Calculated properties

Calculations on the reaction B(CH3)3(g) → B(CH3)2* + CH3* (dissociative adsorption) at two neighbouring atoms of a step's edge (bare Si and bare Si) on 4H-SiC(000-1) with bilayer-height steps and H termination away from the reaction site (2.62 nm² cell) with r²SCAN+rVV10 yield a TS distance between the B and Si atoms that become bonded of 2.08 Å, a TS distance between the C and Si atoms that become bonded of 2.20 Å, a d(B–C) at the TS (bond cleaved) of 1.84 Å and a lower bound on ν_imag at the transition state of 444 1/cm.